C$_{10}$H$_{10}$F$_{4}$N$_{2}$Zn (P2$_{1}$/c) was studied in r2SCAN+D3(BJ)-ATM, where its formation energy equals -0.6 eV per atom.
Hg$_{3}$BiI$_{3}$ (Pm) was studied in PET-OMAD-S (machine-learned potential), where its formation energy equals -0.3 eV per atom.
Li$_{4}$Pd$_{2}$GaAl (P$\bar{6}$m2) was studied in HSE06 hybrid DFT (remark: doubtful: it includes the strain energy of another functional's geometry), where its formation energy equals -0.5 eV per atom.
Within MS2, CdAlPTe (R3m) (remark: doubtful: it includes the strain energy of another functional's geometry) is found to have a formation energy of -0.4 eV per atom.